{"compound": "Ba2Sc2O5", "space_group": "Pbam", "method": "HSE06", "calculated band gap [eV]": 4.2}
{"compound": "Ca₁₂Bi₈Ge₁₁SiO₄₈", "space_group": "I4̄, tetragonal", "method": "r2SCANh", "calculated band gap [eV]": 4.1}
{"compound": "CoAl15Sn8O32", "space_group": "P1", "method": "HSE06", "calculated band gap [eV]": 2.2}
{"compound": "Hf3ZrN4", "space_group": "Cmmm", "method": "r2SCAN", "calculated band gap [eV]": 0.0}
{"compound": "Lu₂Re₃Si₅", "space_group": "P4/mnc, tetragonal", "method": "r2SCAN", "calculated band gap [eV]": 0.0}
{"compound": "GaNbO₃", "space_group": "C2/m, monoclinic", "method": "HSE06", "calculated band gap [eV]": 2.4}
{"compound": "YAgTe₂", "space_group": "P4̄2₁m, tetragonal", "method": "G0W0 with spin-orbit coupling", "calculated band gap [eV]": 1.6}
{"compound": "Mg₂ScSbO₆", "space_group": "R3, rhombohedral", "method": "HSE06", "calculated band gap [eV]": 5.8}